pyrite-type copper diselenide by DFT (r2SCAN) -> r2SCAN superconducting gap anisotropy on the Fermi surface 28 %, clean-limit coherence length 178 nm, clean-limit London penetration depth (r2SCAN) 66 nm, r2SCAN product λ⟨ω²⟩ of EPC constant and mean square phonon frequency 120 meV², r2SCAN logarithmically averaged phonon energy ħω_log 11.4 meV